Computed values

r2SCAN+rVV10 predicts that Mn/Pt(111) (single adatom, 3% biaxial compression) has a nearest Pt neighbor distance at the minimum-energy binding site of 2.51 Å, an adatom z coordinate at its ground-state site, with the clean surface's topmost atom at z = 0 of 2.02 Å, a net atomic charge from Bader analysis at the most stable site of 0.95 e, an abs(m_s) of the adatom from Hirshfeld partitioning, lowest-energy adsorption site of 4.62 μ_B and a hcp versus fcc hollow energy difference, hcp minus fcc of -0.005 eV.